Q: What does r²SCAN give for Au2Sn in Pnma, orthorhombic?
A: The DOS at the Fermi level (SOC included) is 0.33 per eV per atom.

Task: estimate the r²SCAN result for NiRh4Zn3 in Pmmm.
Answer: nearest-neighbour Ni–Rh distance 2.54 angstrom and nearest-neighbour Rh–Zn distance 2.57 angstrom